At the RPA@r2SCAN level, Pb2SeTe (#166) shows a ΔE relative to the P4/mmm configuration of -33.70 meV/atom.